First-principles data

AgPt3Ti8 (P4/mmm) / r²SCAN / Ti 3d partial density of states at the Fermi level per eV per Ti atom 0.53 / Pt 5d partial density of states at the Fermi level per eV per Pt atom 0.23 / Ag 4d partial density of states at the Fermi level per eV per Ag atom 0.059
Sc2NbSi2 (P4/mbm) / r²SCAN / Sc 3d partial density of states at the Fermi level per eV per Sc atom 0.36 / Nb 4d partial density of states at the Fermi level per eV per Nb atom 0.67 / Si 3p partial density of states at the Fermi level per eV per Si atom 0.10